* corundum (Al2O3), nickel interstitial, charge +3, spin 1/2, about Ci symmetry: DD-PBE0 on HSE06 geometries total aluminum spin population 0.00 electrons, total nickel spin population 0.84 electrons, total oxygen spin population 0.16 electrons